We ran B2GP-PLYP-D3(BJ)//ωB97X-D3(BJ) on the gas-phase dissociative electron attachment e⁻ + SnCl2(PMe3) → SnCl2⁻ + PMe3 (remark: not checked against measurements) and found that its thermochemical threshold at 0 K is -0.36 eV.

When an O atom (bonded to 2 In and 2 Ga at 2.01 to 2.18 Å) in amorphous In-Ga-O with In:Ga = 1:1 (undefected host, quenched structure no. 1) is calculated with HSE06 on r²SCAN geometries (remark: such values missed their lab check; a learned potential made the glass; the sign means little, as η is near 1), the ¹⁷O C_Q is -2.76 MHz.